Within transition-state theory on HSE06-D3(BJ)//r2SCAN+rVV10, the reaction [C5H5N]* + MoO2Cl2 → [C5H5N]·MoO2Cl2 at a full inhibitor layer of pyridine (bound by pyridine → pyridine*; 0.9 per nm²) on amorphous Al2O3 with 7.2×10¹⁴ OH/cm² (1.11 nm² cell, gas at 10 Pa) (remark: not checked against measurements; one patch of a glass that a learned potential made; the slab has a lower form; with estimated vibrations) is found to have a log10 of the net rate per site in s⁻¹, ignoring competing reactions (250 °C) of -4.7, a log10 of the net rate per site in s⁻¹, ignoring competing reactions (400 °C) of -0.3 and a log10 of the net rate per site in s⁻¹, ignoring competing reactions (550 °C) of 0.1.
hydrogen interstitial defect in a-In-Ga-O, In/Ga = 1/1 (180-atom sample no. 8) was studied in HSE06 + transition-state theory with r2SCAN prefactors (remark: a learned potential made the glass; the activation energy is too high, to judge by measurements), where its log10 of the defect's diffusivity in cm²/s (charge +1, at 100 °C) equals -21.5, its log10 of the defect's diffusivity in cm²/s (charge +1, at 200 °C) equals -17.0, its log10 of the defect's diffusivity in cm²/s (charge +1, at 300 °C) equals -14.2 and its log10 of the defect's diffusivity in cm²/s (charge +1, at 400 °C) equals -12.1.
the reaction Ru(C6H6)(chd)* → Ru(C6H6)* + chd* on Ru(0001) precovered with 7.5 H per nm² (1.59 nm² cell, chd: 1,3-cyclohexadiene) was studied in r2SCAN+rVV10//rev-vdW-DF2 (remark: the same calculation in rev-vdW-DF2 missed its lab check on clean surfaces' barriers; the clean surface's value is doubtful; only an estimate, as no saddle converged; it binds differently on the clean surface), where its energy of the transition state less that on the clean surface, both relative to the gas equals 2.22 eV.
A surface O atom (bonded to Ga, and to C of the adsorbate; 0.3 Å below the adsorbate-free surface's top heavy atom) beside reacted CF2 (split into CF (on Ga and O) and F (on Ga and Zn)) on bare amorphous InGaZnO4 (coverage 0.86 per nm²) was studied in HSE06 ΔSCF on r2SCAN+rVV10 geometries (remark: its lab check passed, but had no case like this; one small patch, and a learned potential made the glass; other products may be lower; less sure, as electrons probably drifted into a level that the hole pulls down), where its core-level O 1s binding energy (from the vacuum level of the adsorbate-free surface, calibrated to one measured line) equals 539.92 eV and its core-level O 1s binding-energy shift (relative to the substrate's own line) equals 3.88 eV.
The reaction [C6H17N2Si]* + Ru(EtCp)2 → EtCp* + [C6H17N2Si]Ru(EtCp)* (Ru(EtCp)2 = bis(ethylcyclopentadienyl)ruthenium) at a full inhibitor layer of bis(dimethylamino)dimethylsilane (bound by SiMe2(NMe2)2 → SiC6H17N2* + ½ H2; 0.7 per nm²) on clean Co(0001) surface (1.47 nm² cell) was studied in r2SCAN+rVV10 (remark: not checked against measurements; from a constrained structure, not a true saddle), where its transition-state energy (relative to the separated reactants) equals 1.37 eV and its activation barrier (from the adsorbed state) equals 1.93 eV.
Within LAK on r2SCAN geometries, an O atom (bonded to 3 In and 1 Zn; 3.76 Å from the defect) at interstitial H (charge +1; as a hydroxyl; nearest metals Zn at 2.5 Å, In at 2.7 Å, Zn at 2.7 Å, In at 2.8 Å and Zn at 2.8 Å) in amorphous In-Ga-Zn oxide (In:Ga:Zn = 3:1:1) (remark: such values missed their lab check; a learned potential made the glass; the sign means little, as η is near 1) is found to have a quadrupole coupling C_Q of ¹⁷O of -2.40 MHz.
V_Si in 4H-silicon carbide (P6_3mc, no. 186) (4H polytype, charge -3, spin 1/2, on the quasi-cubic site of Si, about Cs symmetry, nucleus: Si with 4 C at 1.83 to 1.91 Å, 1.83 Å from the atom with the most spin, mean of 2 alike) was studied in PBEsol on HSE06 geometries (remark: a mean over unlike nuclei or directions; the isotropic part lacks core polarization), where its isotropic ²⁹Si hyperfine coupling a equals 21.3 MHz and its axial ²⁹Si hyperfine coupling b (A∥ = a + 2b) equals 0.27 MHz.
The 13 O atoms (those within 4 Å of the defect) at interstitial H (charge -1; as H on metal; nearest metals In at 1.8 Å, In at 2.0 Å, In at 2.2 Å, In at 3.0 Å and In at 3.4 Å) in In2O3 with an amorphous structure was studied in r2SCAN (remark: not checked against measurements; a learned potential made the glass; usually not the lowest form at this charge; includes a lasting rearrangement of the glass; without the cell's charged background, about 0.2 eV higher per unit of positive charge), where its mean initial-state O 1s binding-energy shift (relative to the same atoms without the defect) equals -0.11 eV.
An N atom (in C6H18HfN3; bonded to 2 C and Hf; accepting an H bond from O; one of 2 alike) of the adsorbed product of the step O-H* + Hf(NMe2)4 → O-Hf(NMe2)3* + HNMe2 on amorphous HfO2 with 6.7 OH per nm² (coverage 0.84 per nm²) was studied in r2SCAN+rVV10 (remark: one small patch, and a learned potential made the glass; the product may have lower forms), where its shortest bond length N-C equals 1.45 Å, its longest bond length N-C equals 1.46 Å, its bond length N-Hf equals 2.15 Å, its hydrogen-bond length from H to its acceptor (accepted from O) equals 1.73 Å and its height above the adsorbate-free surface's top heavy atom equals 0.7 Å.
wurtzite Al0.75Sc0.25N:C,O (2.08% C and 2.08% O on an anion-site basis) (stress-free, one quasi-random Al36Sc12CN46O cell) was studied in HSE06 (remark: the same calculation in r2SCAN+rVV10 missed its lab check), where its electromechanical coupling kt² equals 17.7 %.
Within HSE06 ΔSCF on r2SCAN geometries, Sn_Mg in rocksalt magnesium oxide (charge 0, atom: Mg with 6 O at 1.97 to 2.12 Å, 4.3 Å from the defect) (remark: such values missed their lab check, which had only other elements; the frozen core may make Mg's shifts 10 to 20% too large) is found to have a core-level Mg 2p binding-energy shift (relative to the perfect crystal) of -0.35 eV.
Within DD-PBE0 on HSE06 geometries, Na_Ga in wurtzite gallium nitride (P6_3mc, no. 186) (charge -1, spin 1/2, about Cs symmetry, nucleus: Ga with 4 N at 1.87 to 1.98 Å, 3.96 Å from the atom with the most spin, mean of 2 alike) is found to have a quadrupole coupling eQVzz/h of ⁶⁹Ga of -20.3 MHz and a net spin on the atom (in its Voronoi cell) of -0.001 electrons.
Within HSE06 on r2SCAN+rVV10 geometries, HfO2:La,F (Pbcn, La cation fraction 12.5%, F anion fraction 6.25%) (stress-free, one quasi-random Hf28La4O60F4 cell) (remark: not checked against measurements) is found to have an energy relative to the polar Pca21 phase of -15.8 meV per formula unit.
Within HSE06-D3//r2SCAN+rVV10, ClF3 on Si0.5Ge0.5(100) with mixed Si–Ge dimers, OH on the Si end and H on the Ge end, on alternate sides of the row (coverage 0.82 per nm², intact) (remark: not checked against measurements; one random arrangement of the alloy; at best metastable, as a reacted form is lower in r2SCAN+rVV10) is found to have an adsorption energy (negative if bound) of -0.49 eV.
ring opening of adsorbed cyclo[CCCHCHCH] to adsorbed CHCHCCCH on the mixed Co/Si-terminated CoSi(100) surface was studied in optB88-vdW//rev-vdW-DF2 (remark: not checked against measurements), where its reaction energy (each species adsorbed separately) equals 0.10 eV.
Within LDA, a 5-layer stack of BN in Ab Ca Ab Ca Ac stacking (sites lettered from the bottom, anions in capitals) (remark: not checked against measurements) is found to have a theoretical band gap of 4.17 eV.
Within transition-state theory with Eckart tunneling on r2SCAN-D4//ωB97X-D3(BJ), the gas-phase abstraction Al(CH3CH(CH3)O)(CH3)2 + OH → Al(CH3CH(CH2)O)(CH3)2 + H2O (remark: in ωB97M-V at 300 °C it's limited by collisions, so only an upper bound; overstated, as the saddle lies below the reactants; the pair may be trapped as a complex) is found to have a log10 of the rate constant in cm³ molecule⁻¹ s⁻¹ (100 °C, high-pressure limit) of -9.2, a log10 of the rate constant in cm³ molecule⁻¹ s⁻¹ (200 °C, high-pressure limit) of -9.2, a log10 of the rate constant in cm³ molecule⁻¹ s⁻¹ (300 °C, high-pressure limit) of -9.1 and a log10 of the rate constant in cm³ molecule⁻¹ s⁻¹ (400 °C, high-pressure limit) of -9.1.
B bound to the C vacancy in TiC (titanium carbide) (Fm-3m, no. 225) (B next to 6 Ti, including the vacancy's formation, B taken from α-rhombohedral B, removed C referred to the pure element) was studied in PBEsol on rescaled r2SCAN geometries (remark: not checked against measurements), where its solution energy (without zero-point energy) equals 1.14 eV.
rock-salt-structured MgO with Mg-site Be substitution (4 in 16 f.u.) (one quasi-random cell, (001) film at 0% biaxial strain, space group P1, pseudocubic axes a ≤ b) was studied in PBEsol on r2SCAN+rVV10 geometries (remark: not checked against measurements), where its mean Born effective charge of O along a equals -1.94 e, its mean Born effective charge of O along b equals -1.95 e and its mean Born effective charge of O along c equals -1.94 e.
Within r2SCAN, one impact of a neutral 5 eV Ar atom on graphite(0001) slab (incident at 45° from the normal, on a line that passes 1.47 Å from C at the top and 0.92 Å from C at the top, slab at 0 K, at the moment of the greatest force on the projectile) (remark: not checked against measurements; one trajectory, not a mean) is found to have a potential energy (relative to the slab at rest and the projectile far away) of 1.86 eV.
Within ωB97M-V//ωB97X-D3(BJ), the gas-phase oxidative addition Ru(C2H5)Cp(CO) + CH3OH → RuH(C2H5)(CH3O)Cp(CO) (remark: this method missed its lab check on activation energies) is found to have an activation enthalpy at 298 K (from separated reactants, singlet path) of 94.4 kJ/mol.
Within PBEsol on r2SCAN+rVV10 geometries, a rutile TiO2/HfO2 (100) superlattice (3 and 3 cation planes in turn, stress-free, space group P2, the ideal rutile cell's axes) (remark: not checked against measurements) is found to have a mean Born effective charge of O along a of -2.83 e, a mean Born effective charge of O along b of -2.88 e and a mean Born effective charge of O along c of -3.12 e.
An O atom (bonded to 3 Hf at 2.13 to 2.25 Å and 1 Ti at 2.31 Å; 2.4 Å into the amorphous HfO2 from the electrode's outer plane) in a stack of HfO2 (amorphous) contacted on both sides by Ti3AlC(001) was studied in r2SCAN ΔSCF (remark: atoms' shifts narrowly missed their lab check; one small model of the interface; the stack's own moments are left out; the shift's zero is unsure by a few tenths of an eV), where its core-level O 1s binding-energy shift (relative to the mean line 3 to 5.5 Å from the metal in the amorphous HfO2) equals -0.09 eV.
Si-O bond breaking by HF2⁻(aq) in SiO2 modeled as a Si(OH)F2-OSi(OH)3 cluster (3 further explicit waters, etchant at 1 mol/L, associative path) was studied in ωB97M-V/SMD//B3LYP-D4 (remark: this method missed its lab check), where its gas-phase electronic part of the Gibbs energy barrier at 25 °C equals 80.8 kJ/mol, its continuum solvation part of the Gibbs energy barrier at 25 °C equals -37.0 kJ/mol, its zero-point part of the Gibbs energy barrier at 25 °C equals -1.3 kJ/mol, its thermal enthalpy part of the Gibbs energy barrier at 25 °C equals -2.2 kJ/mol and its entropic (-TΔS) part of the Gibbs energy barrier at 25 °C equals 5.3 kJ/mol.
Within HSE06, Os_i in diamond cubic silicon (charge 0, spin 1, about Td symmetry, nucleus: Si with 4 Si at 2.32 to 2.39 Å and 1 Os at 2.45 Å, 2.45 Å from the atom with the most spin, mean of 4 alike) (remark: the isotropic part lacks core polarization) is found to have an isotropic ²⁹Si hyperfine coupling a of -11.0 MHz and an axial ²⁹Si hyperfine coupling b (A∥ = a + 2b) of 5.02 MHz.
Within ωB97M-V//ωB97X-D3(BJ), the gas-phase dissociative ionization e⁻ + CoCp(CNMe) → Co(CNMe) + Cp⁺ + 2 e⁻ (CNMe: methyl isocyanide) (remark: not checked against measurements; spin-contaminated) is found to have a thermochemical threshold energy at 0 K of 12.13 eV.
Within transition-state theory on optB88-vdW//r2SCAN+rVV10 (no better than guessing on published processes), the initial uptake of tetrakis(dimethylamido)hafnium after the inhibitor hexamethyldisilazane (100 Pa; a layer with a one-molecule gap in each cell wherever it stays) on clean Ru(0001) compared with amorphous HfO2 with an OH density of 6.7 nm⁻² (precursor at 10 Pa) (remark: r2SCAN+rVV10 missed its lab check on sticking probabilities; first steps on ideal surfaces, not a film's selectivity; one patch of a glass that a learned potential made; this approach missed its lab check on selectivity) is found to have a log10 of the uptake rate on Ru(0001) over that on HfO2 (150 °C) of 0.0 and a log10 of the uptake rate on Ru(0001) over that on HfO2 (250 °C) of 0.1.
the aqueous cleavage of the Sc-N bond of Sc(OH)2(H2O)-NHSc(OH)2(H2O) (a cluster model of ScN) by acid hydrolysis with H3O⁺ (3 further explicit waters, etchant at 1 mol/L, hydrolysis) was studied in PBE0-D3(BJ)/SMD//B3LYP-D4 (remark: this method missed its lab check; the change with temperature is unreliable; the metal has fewer neighbors than in many solids, so may react far more easily than its film; the metal may hold too few waters; ωB97M-V's barriers on metals are below measured ones; forms with a further bridge, which can be much lower, were left out), where its log10 of the Eyring rate per bond in s⁻¹ (80 °C, 1 mol/L of etchant) equals 4.9 and its log10 of the Eyring rate per bond in s⁻¹ (160 °C, 1 mol/L of etchant) equals 6.1.
A Zn atom (with a share of the trapped electrons; neighbours O at 2.01, 2.01 and 2.12 Å; nearest metal Zn at 2.44 Å; 4.29 Å from the defect) at interstitial H (charge -1; as a hydroxyl; nearest metals Zn at 2.2 Å, Zn at 2.4 Å, Zn at 2.4 Å, In at 2.6 Å and Zn at 2.7 Å) in amorphous In-Zn mixed oxide with a molar In-to-Zn ratio of 1:3 was studied in r2SCAN ΔSCF (remark: not checked against measurements; a learned potential made the glass; it may ionize in a larger cell; metals trap two of the electrons, and in HSE06 such forms are almost never as stable as charge +1; includes a lasting rearrangement of the glass; without the cell's charged background, about 0.2 eV higher per unit of positive charge), where its core-level Zn 2p binding-energy shift (relative to its element's mean in the defect-free film) equals 0.01 eV.
Within B2GP-PLYP-D3(BJ)//ωB97X-D3(BJ), the gas-phase dissociative ionization e⁻ + CoH2F → CoH2 + F⁺ + 2 e⁻ (remark: not checked against measurements; a ground state's spin is unsure; a species has a lower, rearranged form) is found to have a thermochemical threshold energy at 0 K of 20.72 eV.
Within r2SCAN, an O atom (bonded to 1 Ga and 2 Zn at 1.85 to 1.94 Å) (the higher in coupling of 2 such) in amorphous phase of In-Ga-Zn-O with 1:3:6 cation stoichiometry (defect-free, quenched sample 3) (remark: such values missed their lab check; a learned potential made the glass) is found to have a quadrupole coupling C_Q of ¹⁷O of 5.81 MHz and a field-gradient asymmetry η of 0.16.
The initial uptake of bis(ethylcyclopentadienyl)ruthenium after the inhibitor acetylacetone (enol) (100 Pa; a full layer wherever it stays) on wurtzite CoO(0001) with 5.7 bridging OH per nm² (a model of cobalt's native oxide) versus methylated amorphous SiO2 (a model of SiOCH), with 2.8 Si-CH3 and 1.4 OH per nm² (precursor at 10 Pa) was studied in transition-state theory on r2SCAN+rVV10 (no better than guessing on published processes) (remark: this method missed its lab check on sticking probabilities; first steps on ideal surfaces, not a film's selectivity; one patch of a glass that a learned potential made; the limits are for a further step that takes 1 s or no time; the slab may have a lower form; this approach missed its lab check on selectivity; uptake on SiOCH may be too high; uptake on oxidised Co is rough), where its lower limit of log10 of the uptake rate on oxidised Co over that on SiOCH (150 °C) equals -16.6 and its upper limit of log10 of the uptake rate on oxidised Co over that on SiOCH (150 °C) equals -12.7.